Computed values

Calculations on a free-standing Hf0.5Zr0.5O2 slab (parent phase: polar orthorhombic Pca21, orientation: (111), cation layers: 5) (polar axis c, Hf and Zr in alternate planes, with 1 × (O replaced by N on the positive face and H⁺ added on the negative face) per 45 Å² cell) with r²SCAN+rVV10 (remark: not checked against measurements) yield a percent change in the distance between cation planes 1 and 2 with respect to the bulk (counting from the positively polarized surface) of -1.4 %, a percent change in the distance between cation planes 2 and 3 with respect to the bulk (counting from the positively polarized surface) of 0.0 %, a percent change in the distance between cation planes 3 and 4 with respect to the bulk (counting from the positively polarized surface) of 0.1 % and a percent change in the distance between cation planes 4 and 5 with respect to the bulk (counting from the positively polarized surface) of -0.4 %.